Simulation summary

* freestanding anatase-phase (I41/amd) TiO₂ nanosheet with (101) faces and 6 cation layers, p(2×1), clean surfaces, 2 substitutional Lu at Ti sites with 1 O vacancy per 39 Å² cell, dopants in the middle of the film: LDA on r²SCAN+rVV10 geometries (remark: not checked against measurements) solution energy (taking up bixbyite Lu2O3 and giving off rutile TiO2) 1.155 eV per Lu, unsigned change in vacuum-level step relative to the undoped film 0.45 eV
* a free-standing (001) film of 6 cation layers cut from monoclinic (P21/c) ZrO2, 2×1 cell, bare, doped with 2 Lu for Zr and 1 O vacancy per 54 Å² cell, dopants in the second cation layer: r²SCAN on r²SCAN+rVV10 geometries (remark: not checked against measurements; includes a move of the O vacancy to the surface) solution energy of Lu taking up bixbyite Lu₂O₃ and giving off monoclinic ZrO₂ 0.116 eV per Lu, ΔE_vac(doped) − ΔE_vac(undoped) with ΔE_vac taken as dopant-side face minus far face -1.42 eV
* a free-standing (100) film of 6 cation layers cut from polar orthorhombic (Pca21) Hf0.5Zr0.5O2, polar axis c, Hf and Zr in alternate planes, 1×2 cell, bare, doped with 2 Lu for Hf and 1 O vacancy per 51 Å² cell, dopants in the middle layers: r²SCAN on r²SCAN+rVV10 geometries (remark: not checked against measurements; includes a rearrangement of a face) solution energy of Lu taking up bixbyite Lu₂O₃ and giving off monoclinic HfO₂ 0.530 eV per Lu